orthorhombic SiTi (Pnma), diffusion of interstitial O by r2SCAN (remark: not checked against measurements) → migration barrier for diffusion along [010] (without zero-point energy) 0.67 eV, migration barrier for diffusion along [010] (with zero-point energy) 0.65 eV
IrSi (Pnma), O migration by the interstitial mechanism by RPBE on rescaled r2SCAN geometries (remark: not checked against measurements; one hop wasn't confirmed by a DFT saddle, so a barrier may be higher) → migration barrier for diffusion along [010] (without zero-point energy) 0.26 eV, migration barrier for diffusion along [010] (with zero-point energy from r2SCAN) 0.22 eV
orthorhombic NiSi (Pnma), diffusion of interstitial F, pathway passes through substitutional F on the Si site, with the Si atom kicked out by PBEsol on rescaled r2SCAN geometries (remark: not checked against measurements) → migration barrier for diffusion along [010] (without zero-point energy) 0.48 eV, migration barrier for diffusion along [010] (with zero-point energy from r2SCAN) 0.44 eV
RhSi (Pnma), N migration by the interstitial mechanism by r2SCAN (remark: not checked against measurements) → migration barrier for diffusion along [010] (without zero-point energy) 0.89 eV, migration barrier for diffusion along [010] (with zero-point energy) 0.86 eV